DFT results

| Compound | Space group | Case | Functional | Remark | Result |
|---|---|---|---|---|---|
| Ba3C8Sr | C2 | under +5.4% shear between [100] and [010] | r²SCAN+SOC | - | theoretical min. direct gap 2.653 eV |
| CuTi4Zr | P4/mmm | - | SevenNet-l3i5 (machine-learned potential) | doubtful: it relaxed to a cell whose proportions differ from the given one's by over 8% | atomic volume 17.4 Å³/atom |